Computed values

SnBiAsTe [F-43m]; r2SCAN+rVV10; mass density: 7.65 g/cc; cohesive energy (E_coh): 3.03 eV/atom; total density of states (TDOS) at E_F: 0.031 per eV per atom
3R-silver gallate; r2SCAN; formation energy: -1.42 eV/atom
ThRu2P2 [I4/mmm], (103) surface; r2SCAN+rVV10; surface formation energy: 1.49 J/m^2
Na2PdP2 [#63]; HSE06; calculated bandgap: 0.81 eV
Heusler Fe2TiSi; PBEsol; net magnetic moment μ: 0.00 μ_B/atom
InZrF7 [#102]; r2SCAN; mass density: 4.35 g/cc; energy relative to the most stable decomposition products: 29 meV/atom; cohesive energy (E_coh): 5.05 eV/atom
Li4OsH6 [#167]; HSE06; calculated smallest direct band-gap energy E_g,dir: 4.01 eV
TlAlSe2 [#140], (1 1 0) surface plane; r2SCAN+rVV10; CBM depth below vacuum (semi-local functional): 3.78 eV; semi-local DFT ionization potential (IP): 4.48 eV
CsRhPbSn3 [#42], (0 1 0) surface plane, another cut; PBE; surface formation energy: 0.29 J/m^2
Li2CdCl4 [#65]; r2SCAN; hole self-trapping energy: 0.71 eV; hole polaron level above the VBM: 2.64 eV
ThTe (thorium monotelluride) [#221]; PBE; net magnetic moment μ: 0.00 μ_B/atom
Pd2BiTe [#187]; r2SCAN; calculated bandgap: 0.00 eV